DFT results

Task: estimate the GGA-PBEsol result for Pb2HfSnO6 [Imm2].
Answer: E_form -1.9 eV per atom

Task: estimate the r2SCAN+SOC result for Cs4TlICl4 [I4/m].
Answer: E_form -1.9 eV per atom

Task: estimate the GGA-PBEsol result for SrAl2GaSi [I4mm].
Answer: E_form -0.3 eV per atom

Q: What does SevenNet-0+D3(BJ) (machine-learned potential) give for Na3InP2O8 [C2/m]?
A: The E_form is -2.3 eV per atom.

Q: What does WC give for CaScNi2Al4 [Amm2] (remark: doubtful: it includes the strain energy of another functional's geometry)?
A: The E_form is -0.6 eV per atom.

Task: estimate the GGA-PBEsol result for NbRuAs [F-43m].
Answer: E_form -0.5 eV per atom

Task: estimate the BEEF-vdW result for SrCaLa2Pd4As4 [C2/m].
Answer: E_form -1.1 eV per atom

Q: What does r²SCAN give for ZrPtPdZn [I-4m2]?
A: The E_form is -0.8 eV per atom.

Q: What does WC give for ZnIn3PTe4 [P1] (remark: doubtful: it includes the strain energy of another functional's geometry)?
A: The E_form is -0.3 eV per atom.

Task: estimate the vdW-DF3-opt2 result for BiSbSe3 [Pmn21] (remark: doubtful: it includes the strain energy of another functional's geometry).
Answer: E_form -0.3 eV per atom

Q: What does TPSS give for AgAlS2 [P42/m]?
A: The E_form is -0.7 eV per atom.

Q: What does r2SCAN+rVV10 give for Nb2CrRu [Fm-3m] (remark: doubtful: it includes the strain energy of another functional's geometry)?
A: The E_form is -0.1 eV per atom.

Task: estimate the vdW-DF3-opt1 result for Hf2SnS6 [C2/m].
Answer: E_form -1.3 eV per atom

Task: estimate the GGA-PBEsol result for Sn2SiGe3 [P3m1].
Answer: E_form 0.1 eV per atom

Q: What does LAK give for TiRu2PtAl2 [Cmmm] (remark: doubtful: it includes the strain energy of another functional's geometry)?
A: The E_form is -1.0 eV per atom.

Q: What does SCAN+rVV10 give for Hf2CdC [R-3m]?
A: The E_form is -0.7 eV per atom.

Q: What does MACE-MPA-0 (machine-learned potential) give for Zr6AuAg [Pm-3]?
A: The E_form is -0.2 eV per atom.

Q: What does HSE give for Ni2Ge [P-62m] (remark: doubtful: it includes the strain energy of another functional's geometry)?
A: The E_form is -0.3 eV per atom.
Experimentally, Ni2Ge (Pnma) has a formation enthalpy of -110.1 kJ/mol.

Q: What does LDA give for KNa4CuO2Se [P4/mmm]?
A: The E_form is -1.2 eV per atom.

Task: estimate the LDA result for GaTaO4 [Cmmm].
Answer: E_form -2.8 eV per atom

Q: What does HSE give for VW3CN3 [Pmm2]?
A: The E_form is -0.5 eV per atom.

Q: What does RPA@r2SCAN give for MgGa2HfO6 [R3]?
A: The E_form is -2.8 eV per atom.

Task: estimate the LDA result for MnHgSe2 [R-3m].
Answer: E_form -0.3 eV per atom

Q: What does mBEEF give for CaMgS2 [R-3m]?
A: The E_form is -2.0 eV per atom.

Task: estimate the AM05 result for AgAuSn [I4mm].
Answer: E_form -0.1 eV per atom

Task: estimate the rMS-RPBEl result for VCrC [P3m1].
Answer: E_form -0.2 eV per atom

Q: What does vdW-DF3-opt2 give for AgIn2 [P63/mmc]?
A: The E_form is 0.0 eV per atom.

Task: estimate the GGA-PBEsol result for BaPbC4N4S4 [C2].
Answer: E_form -0.2 eV per atom

Q: What does BLYP give for Ni6BSn2 [Fm-3m]?
A: The E_form is -0.1 eV per atom.

Q: What does rSCAN give for YAgGa [P-6m2] (remark: doubtful: it includes the strain energy of another functional's geometry)?
A: The E_form is -0.6 eV per atom.

Q: What does HSE give for BaAu2Ga2 [I4/mmm] (remark: doubtful: it includes the strain energy of another functional's geometry)?
A: The E_form is -0.6 eV per atom.

Task: estimate the mBEEF result for HgIn2Te4 [P-42m].
Answer: E_form -0.4 eV per atom